Calculated properties

| formula | case | theory | remark | result |
|---|---|---|---|---|
| SrGeTeO6(11-22) covered by molybdenum(111) | - | r2SCAN+rVV10 with HSE06 band edges | this method failed a lab check: a barrier's change between two metals on one substrate | electron barrier 0.84 eV; hole barrier 4.41 eV |
| Sb(0001) on CaMoO4(001) (scheelite structure) | - | r2SCAN+rVV10 with HSE06 band edges | - | electron barrier 0.64 eV |
| a-ZrO1.45N0.36/4H-SiC heterojunction | - | r2SCAN with hybrid band edges | a learned potential made the glass; this method failed a lab check: barrier for electrons | electron barrier -0.127 eV |
| P6/mmm ScB2(10-11) on Pnma GdGaO3(001) | - | r2SCAN+rVV10 with HSE06 band edges | this method failed a lab check: a barrier's change between two metals on one substrate; 4f levels left out | electron barrier 1.80 eV; hole barrier 4.02 eV |
| TiAl on β-Ga2O3(010) | - | r2SCAN with HSE06 band edges | this method failed its lab check | electron barrier 0.11 eV; hole barrier 4.08 eV |
| a-Al0.6B0.4O1.5/gallium nitride heterojunction | - | r2SCAN with hybrid band edges | a learned potential made the glass; this method failed a lab check: barrier for electrons | electron barrier 3.432 eV |
| Al/Ge junction with (001) orientation on both sides | - | HSE06 | an idealized interface; the same calculation in r2SCAN failed its lab check | electron barrier 0.41 eV; hole barrier 0.34 eV |
| AuGa deposited on InAlAs2(110) | - | r2SCAN with HSE06 band edges | this method failed its lab check | electron barrier 0.71 eV; hole barrier 0.65 eV |
| platinum(001)/tin dioxide (110) (rutile type) | - | r2SCAN+rVV10 with HSE06 band edges | - | electron barrier 0.23 eV |
| tantalum diboride deposited on Cd2SeTe(001) | - | r2SCAN with HSE06 band edges | this method failed a lab check: a barrier's change between two contacts on one III–V crystal; this method failed a lab check: a barrier's change between two nitrides or other such compounds on Si or Ge | electron barrier -0.15 eV; hole barrier 1.24 eV |
| LaPd3 deposited on AlGaN2(000-1) | - | r2SCAN with HSE06 band edges | this method failed its lab check | electron barrier 2.42 eV; hole barrier 1.76 eV |
| R-3m Pt2Te3(0001) on P-3m1 La2O2S(0001) | - | r2SCAN+rVV10 with HSE06 band edges | this method failed a lab check: a barrier's change between two metals on one substrate | electron barrier 2.76 eV; hole barrier 1.32 eV |
| silver tetrafluoroaurate (112) covered by nickel germanide (101) | - | r2SCAN+rVV10 with HSE06 band edges | this method failed a lab check: a barrier's change between two metals on one substrate | electron barrier 0.69 eV; hole barrier 1.61 eV |
| O in place of As at the interface of NiAl(001) on GaAs(001) | 1.56×10¹⁴ per cm² | HSE06 | an idealized interface; the same calculation in r2SCAN failed its lab check on Si and Ge | electron barrier 0.80 eV; hole barrier 0.55 eV |
| barium carbonate (100) covered by Cu3Sn(001) | - | r2SCAN+rVV10 with HSE06 band edges | this method failed a lab check: a barrier's change between two metals on one substrate | electron barrier 3.01 eV; hole barrier 3.26 eV |
| gold(III) oxide (010) covered by hexagonal yttrium disilicide (10-11) | - | r2SCAN+rVV10 with HSE06 band edges | this method failed a lab check: a barrier's change between two metals on one substrate | electron barrier 1.64 eV; hole barrier 0.86 eV |
| P213 RhSi(100) on R-3c TeO3(10-11) | - | r2SCAN+rVV10 with HSE06 band edges | this method failed a lab check: a barrier's change between two metals on one substrate | electron barrier -0.31 eV; hole barrier 3.46 eV |
| InGaSb2(100) [zincblende (110)] covered by Nb3B2(110) | - | r2SCAN+rVV10 with HSE06 band edges | this method failed a lab check: a barrier's change between two metals on one substrate | electron barrier -0.19 eV; hole barrier 0.30 eV |
| CuPd(110) on SnO2(100) (rutile structure) | - | r2SCAN+rVV10 with HSE06 band edges | - | electron barrier -0.13 eV |
| Pm-3m ErMg(111) on P21/c La2SiO5(010) | - | r2SCAN+rVV10 with HSE06 band edges | this method failed a lab check: a barrier's change between two metals on one substrate; 4f levels left out | electron barrier 1.47 eV; hole barrier 4.77 eV |
| iron(110)/zinc oxide (11−20) (wurtzite type) | - | r2SCAN+rVV10 with HSE06 band edges | - | electron barrier -0.04 eV |
| Cu2HgSiS4(010) covered by cobalt aluminide (100) | - | r2SCAN+rVV10 with HSE06 band edges | this method failed a lab check: a barrier's change between two metals on one substrate | electron barrier 0.73 eV; hole barrier 0.91 eV |
| Pm-3m TaIr3(111) on P63/mmc BaNiO3(10-10) | - | r2SCAN+rVV10 with HSE06 band edges | this method failed a lab check: a barrier's change between two metals on one substrate | electron barrier 0.76 eV; hole barrier 2.43 eV |
| a-TaO1.52N0.65/monolayer molybdenum disulfide heterojunction | - | r2SCAN with hybrid band edges | a learned potential made the glass; this method failed its lab check | electron barrier 0.726 eV; hole barrier 0.997 eV |
| Hf2Au deposited on gallium arsenide (100) | - | r2SCAN with HSE06 band edges | this method failed its lab check | electron barrier 0.38 eV; hole barrier 0.84 eV |
| tantalum(V) nitride (001) covered by niobium(110) | - | r2SCAN+rVV10 with HSE06 band edges | this method failed a lab check: a barrier's change between two metals on one substrate | electron barrier 0.02 eV; hole barrier 2.22 eV |
| monolayer tin disulfide on an aluminum(111) electrode | - | r2SCAN+rVV10 with HSE06 band edges | the sheet didn't stay whole; this method failed a lab check: a barrier's change between two contacts, against spectra | electron barrier 0.962 eV; hole barrier 1.502 eV |
| P-3m1 TiTe2(0001) on F-43m ZnS(111)A | - | r2SCAN+rVV10 with HSE06 band edges | this method failed a lab check: a barrier's change between two metals on one substrate | electron barrier 2.85 eV; hole barrier 0.56 eV |
| magnesium oxide (100) covered by titanium(III) oxide (11-20) | - | r2SCAN+rVV10 with HSE06 band edges | this method failed a lab check: a barrier's change between two metals on one substrate | electron barrier 2.45 eV; hole barrier 4.24 eV |
| tetraindium tritelluride (010) covered by gold(111) | - | r2SCAN+rVV10 with HSE06 band edges | this method failed a lab check: a barrier's change between two metals on one substrate | electron barrier 0.20 eV; hole barrier 0.27 eV |
| TiPt3 on InP(001) | - | r2SCAN with HSE06 band edges | this method failed its lab check | electron barrier 0.31 eV; hole barrier 1.02 eV |
| C49-TiSi2 deposited on silicon(100), with interfacial Y | - | r2SCAN with HSE06 band edges | this method failed its lab check | electron barrier 0.49 eV; hole barrier 0.63 eV |